According to vdW-DF-C09, Ta3Pd (space group Pm-3n) has a mean atomic volume of 16.9 Å³/atom. At the GW (G0W0@r²SCAN) level, RbIF (space group I4/mmm) shows a calculated band gap of 4.23 eV. At the PBEsol level, YCuAl2 (space group Cmcm) shows a lowest zone-center optical phonon frequency (negative if imaginary) of 101.1 cm^-1, a total EPC strength λ of 0.298 and an electron MFP at 300 K of 8.810 nm. According to r2SCAN, scheelite-type BaMoO$_4$ (-0.75% biaxial strain in the (001) plane) has an out-of-plane strain normal to (001) of 0.801 %. According to Stillinger-Weber (force field), Zn2SeS (space group P-4m2) (1 + 1 superlattice) has a mean atomic volume of 21.5 Å³/atom. According to PBEsol, 2H-barium nickelate (space group No. 194) (ε_biax = +3% in the (0001) plane, all other strains zero) has a ΔE vs. the undeformed cell of 15.46 meV atom⁻¹ and a direction-averaged in-plane stress σ$_{ip}$ (positive for tension) of 5.917 GPa. At the r²SCAN+D3(BJ) level, Cd$_2$MgZn$_3$S$_6$ (space group P1) shows a formation energy of -1.07 eV/atom. At the rev-vdW-DF2 level, LiScNiSi (space group F-43m) (+2.4% biaxial strain in the (001) plane) shows a mean atomic volume of 13.5 Å³/atom. According to PBEsol, NaFeI$_4$ (space group I$\bar{4}$) (remark: not the ground state) has a magnetic moment per atom of 0.83 μB per atom. At the r2SCAN level, MgInAlSe$_2$S$_2$ (space group C2) shows an effective mass of electrons of 0.27 m_e. At the MACE-MPA-0 (machine-learned potential) level, Ag$_2$InGaS$_4$ (space group I$\bar{4}$) shows a mean atomic volume of 23.8 Å³/atom. According to r²SCAN+rVV10, WRuCoNi (space group Pmmm) has a density of states within about 0.2 eV of the Fermi energy of 0.603 states/eV per atom, a mean Fermi velocity ⟨v$_F$⟩ of 3.606 10⁵ m/s, a spin polarization near the Fermi level of 21.23 % and a largest atomic spin magnetic moment of 1.192 Bohr magnetons. According to PBEsol, BaAgGe (space group P4/nmm) has a density of states within about 0.2 eV of the Fermi energy of 0.731 states/eV per atom, a direction-averaged ω$_p$ of 3.160 eV, an ab-plane unscreened plasma frequency of 3.740 eV, a Drude plasma frequency for light polarized along c of 1.412 eV, an orientation-averaged ρλ product of 19.13 10⁻¹⁶ Ω m² and an ab-plane ρ × λ of 13.86 10⁻¹⁶ Ω m². At the MACE-MPA-0 (machine-learned potential) level, VTi$_2$W$_3$ (space group P4/mmm) (remark: without LO-TO splitting) shows a highest-frequency Γ mode without LO–TO splitting of 241 cm^-1. At the PBEsol level, MgAl2Se4 (space group I-42m) shows a lowest zone-center optical phonon frequency (negative if imaginary) of 85.18 cm^-1, an average electronic part of the relative permittivity of 5.754, a long-wavelength refractive index n$_∞$ averaged over polarisation directions of 2.399 and a birefringence (n$_e$ − n$_o$) of -0.088. At the TM level, V$_3$Fe (space group Pm$\bar{3}$n) (-1.5% biaxial strain in the (001) plane) shows a calculated band gap of 0.00 eV. At the PET-OMat-S (machine-learned potential) level, ZnO (space group F$\bar{4}$3m) (+3.38% shear strain between [001] and [110]) shows a ΔE vs. the undeformed cell of 2.882 meV atom⁻¹ and a σ$_{shear}$ of 2.195 GPa. At the rSCAN level, LiFeF$_4$ (space group Cmmm) shows a largest atomic spin magnetic moment of 4.224 Bohr magnetons. At the HSE06 level, Ni$_4$CuAgAl$_2$ (space group Cmmm) shows a bulk modulus of 165 GPa. At the vdW-DF2 level, Ca$_3$Te$_2$Se (space group Immm) shows a formation energy of -1.88 eV/atom. At the HISS+SOC level, InAl$_2$PAs$_2$ (space group Immm) shows a calculated band gap of 0.00 eV. At the optPBE-vdW level, Sc$_2$Ti$_4$C$_3$ (space group C2/m) (on the lattice of Zr4Sc2C3) shows a density of states within about 0.2 eV of the Fermi energy of 0.845 states/eV per atom. According to PBEsol, YZn2AlSi (space group Imm2) has a density of states within about 0.2 eV of the Fermi energy of 0.334 states/eV per atom, a Voigt–Reuss–Hill shear modulus of 45.85 GPa, a Hill Young's modulus E$_H$ of 118.3 GPa, a direction-averaged ω$_p$ of 3.436 eV, an orientation-averaged ρλ product of 22.31 10⁻¹⁶ Ω m² and a ν$_{VRH}$ of 0.291. At the HSE06 level, ordered Sn$_{0.25}$Si$_{0.75}$ (space group P$\bar{4}$m2) (at 1 GPa) shows a calculated lowest direct bandgap of 1.048 eV. At the HSE06 level, AgInGa2 (space group Pmm2) (on the lattice of AgInSn2) (remark: doubtful: it relaxed to a cell whose proportions differ from the given one's by over 8%) shows a density of states within about 0.2 eV of the Fermi energy of 0.483 states/eV per atom and a mean Fermi velocity ⟨v$_F$⟩ of 8.412 10⁵ m/s. According to r2SCAN, Mg$_2$HgBe$_2$S$_5$ (space group I$\bar{4}$m2) (at 1.5 GPa) has a lowest zone-center optical phonon frequency (negative if imaginary) of 33.06 cm^-1, an average electronic part of the relative permittivity of 4.982, a long-wavelength refractive index n$_∞$ averaged over polarisation directions of 2.232 and a birefringence (n$_e$ − n$_o$) of -0.017. At the PBEsol level, In4PAsSb2 (space group P-4m2) (remark: without LO-TO splitting) shows a highest-frequency Γ mode without LO–TO splitting of 278 cm^-1. According to DD-r²SCANH, Li$_4$Sr$_3$SnSiN$_6$ (space group Cm) has a calculated band gap of 3.73 eV. At the HSE06 level, Pd4CuGaAs (space group P4/mmm) shows a formation energy of -0.58 eV/atom. At the r²SCAN+D4 level, RbO$_2$Cl (space group Cmcm) shows a static relative permittivity of 5.4. At the LDA level, SrCdAsI (space group R$\bar{3}$m) (-1% biaxial strain in the (0001) plane) shows a calculated lowest direct bandgap of 0.652 eV. According to r2SCAN, chalcopyrite CdSiP$_2$ (at 2 GPa) has a relative volume change of -2.234 %.